When YTiBr6 (R3) is calculated with r²SCAN (remark: doubtful: it includes the strain energy of another functional's geometry), the formation energy referenced to the R-3 phases of YBr3 and TiBr3 is 31.62 meV atom⁻¹.